Computed values

Ag3Au3Ge10P12 [R3m, no. 160], (21-31) surface by r2SCAN+rVV10 (remark: may be polar) => surface energy 1.02 J/m2